When the Y$_{2}$Cr$_{2}$C$_{3}$(20-1) surface (C2/m, monoclinic) is calculated with r²SCAN, the γ$_{surf}$ is 1.83 J/m^2.